Simulation summary

tantalum (Ta) (Im-3m, cubic), Ta vacancy at the ⟨100⟩ edge dislocation, b = ⟨100⟩, line direction ⟨011⟩, slip plane (011), defect spacing of 9.3 Å along the line; DFT-PBEsol; distance of the lowest-energy site from the dislocation core centre: 1.4 Å